First-principles data

Calculations on LuTaSe4 (space group P2/c) with HSE06 yield a shortest Lu nearest-neighbour distance of 2.839 Å and a longest Lu bond length in the first coordination shell of 3.042 Å.